DFT results

DFT-PBE gives hexagonal In2SrAs2 (P63/mmc, No. 194) an elastic stiffness constant C33 of 81.2 GPa, an elastic stiffness constant C44 of 26.3 GPa and an elastic stiffness constant C66 of 29.7 GPa.
rev-vdW-DF2 predicts that GaAs has an elastic stiffness constant C33 of 101 GPa, an elastic stiffness constant C44 of 52.5 GPa and an elastic stiffness constant C66 of 52.5 GPa. As measured, it has a C44 of 59.5 GPa (298 K).